DFT results

[WC] tetragonal MnAl4 [I4/m], (110) facet, film 8.8 angstroms in thickness: electron work function = 3.91 eV
[rVV10] SnNbVS6 [P3m1], P substituting for S (site 5 of 6), 16.7% P: density of electronic states g(E) within roughly 0.4 eV on either side of the Fermi level = 0.424 states/eV per atom, spin polarisation of the electronic states near the Fermi level = 54.55 %, net μ_spin per cell = 1.062 μB, maximum atom-resolved spin moment = 1.138 μB
[vdW-DF-cx] Ba2CdB2O6 [C2/m], (100) surface, 12.7 Å film (remark: doubtful: it includes the strain energy of another functional's geometry): surface energy per unit area = 0.89 J m-2
[r2SCAN+D3(BJ)] trigonal HfPt4Se9Te [P3m1]: length of lattice vector a = 3.746 angstrom, c lattice constant = 27.56 angstrom
[GGA-PBEsol] monoclinic Y4Sc2O9 [P2_1/c]: static dielectric constant = 23.6
[HSE] cubic Nb3Cr [Fm-3m], (110) facet, film 4.5 angstroms in thickness: density of electronic states g(E) within roughly 0.2 eV on either side of the Fermi level = 1.046 states/eV per atom
[MACE-MPA-0 (machine-learned potential)] monoclinic Ge4STe3 [Cm], Sb_Te defect (site 1 of 4), site fraction 1/12: substitutional energy = 0.73 eV
[PET-OMat-S (machine-learned potential)] monoclinic Zr3TiMo4Ge4 [Pm]: compression modulus = 163 GPa